Computed values

- Mo2Nb3Hf (P4/mmm): DFT-r2SCAN imaginary dielectric function ε_2 (interband only) at 0.5 eV 105, imaginary dielectric function ε_2 (interband only) at 0.75 eV 59, imaginary dielectric function ε_2 (interband only) at 1 eV 35, imaginary dielectric function ε_2 (interband only) at 1.25 eV 34, imaginary dielectric function ε_2 (interband only) at 1.5 eV 35, imaginary dielectric function ε_2 (interband only) at 2 eV 32
- Cu2Bi2LaO4Te2 (I4/mmm): r2SCAN+rVV10 average partial charge on lanthanum by Bader partitioning 2.18 e, average partial charge on bismuth by Bader partitioning 1.77 e, average partial charge on copper by Bader partitioning 0.23 e, average partial charge on oxygen by Bader partitioning -1.30 e, average partial charge on tellurium by Bader partitioning -0.50 e
- La5Sn3S (P63/mcm): DFT-r2SCAN plasma energy ħω_p 1.31 eV, square root of the mean-square Fermi velocity 2.06 ×10⁵ m/s, λ × ρ_0 63.1 ×10⁻¹⁶ Ω m², lowest plasma frequency ω_p 1.21 eV, maximum plasma frequency 1.51 eV, electrical resistivity times electron mean free path (ρ·λ) for transport along the best axis 49.3 ×10⁻¹⁶ Ω m²
- NdOs4As12 (Im-3): DFT-r2SCAN Nd 5d electron count per atom (filled states) 2.1, Nd 5d-band center vs. E_F (occupied states) -3.25 eV, Os 5d electron count per atom (filled states) 7.1, Os 5d-band center vs. E_F (occupied states) -2.15 eV, As 4s electron count per atom (filled states) 1.6, As 4s-band center vs. E_F (occupied states) -10.76 eV
- AlPtNi2 (I-4m2): DFT-r2SCAN spectral extent of optical hyperbolicity 0.00 eV, avg. Im ε_inter for λ from 800 to 2500 nm 34
- VMg2I6 (P-31m): r2SCAN+U+rVV10 cell volume per atom 33.7 A^3/atom
- MoCl4 (molybdenum(IV) chloride) (P-31m): r2SCAN+U+rVV10 m*_DOS (electrons) 5.9 m₀, conduction-band effective DOS at 300 K 3.6e+20 per cm³, spacing of the two lowest conduction bands in the spin channel of the CBM 0.07 eV, hole mass 5.7 m₀, DOS effective mass m*_DOS (holes) 3.4 m₀, valence-band effective DOS at 300 K 1.6e+20 per cm³
- GaSc4O (Cmcm): DFT-r2SCAN CIELAB lightness L* 76, CIELAB red-green coordinate a* 1, b* (CIELAB color) 3, C* value in CIELAB color space 3
- Zn12Sn (I4/mmm): DFT-r2SCAN imaginary dielectric function ε_2 (interband only) at 3 eV 7.5, imaginary dielectric function ε_2 (interband only) at 5 eV 1.6
- Pd2Y2O7 (Fd-3m): DFT-HSE06 calculated band gap E_g 2.66 eV
- Al2Y5Ge (I4/mcm): DFT-r2SCAN mean Bader atomic volume of yttrium 19.9 Å³, mean Bader atomic volume of aluminum 34.1 Å³, mean Bader atomic volume of germanium 39.6 Å³
- uklonskovite (NaMg(SO4)F·2H2O): DFT-r2SCAN pressure derivative of the band gap 136 meV/GPa, calculated ∂E_g/∂(ln V) -5.98 eV, calculated dE_g^dir/d ln V -6.37 eV, bulk modulus −V(∂P/∂V) 43.8 GPa
- Na3La9O27B8 (P-62m): DFT-HSE06 calculated band gap E_g 5.69 eV
- CoInSn (Fddd): DFT-r2SCAN (remark: metallic, and in good metals electrons carry most of the heat) Pugh ratio (K/G) 1.44, longitudinal sound velocity v_L 3.97 km s⁻¹, shear-wave speed c_s 2.38 km s⁻¹, mean sound velocity v_m 2.64 km s⁻¹, θ_D 298 K, minimum lattice thermal conductivity 0.70 W m⁻¹ K⁻¹
- PtVHf2 (P4/mmm): DFT-r2SCAN avg. Im ε_inter for λ from 800 to 2500 nm 27
- AgMgS2O8 (C2/m): DFT-r2SCAN Ag 4d electron count per atom (filled states) 9.4, DOS-weighted average of E − E_VBM over occupied Ag 4d states -2.67 eV, S 3p electron count per atom (filled states) 1.2, DOS-weighted average of E − E_VBM over occupied S 3p states -6.74 eV, O 2p electron count per atom (filled states) 4.9, DOS-weighted average of E − E_VBM over occupied O 2p states -3.53 eV